Calculated properties

We ran ωB97M-V//r²SCAN+rVV10 with a CCSD(T) cluster correction on the reaction O-H* + O-AlBr2* → (O)2AlBr* + HBr (later ligand exchange; following O-H* + AlBr3 → O-AlBr2* + HBr; the grafted Al is bonded to one O and one OH of the surface) on OH-covered a-SiO2 with 4.1 OH nm⁻² (cell cross-section 1.45 nm² parallel to the surface) (remark: r2SCAN+rVV10 missed its lab check on barriers; one patch of a glass that a learned potential made) and found that its activation energy is 1.35 eV.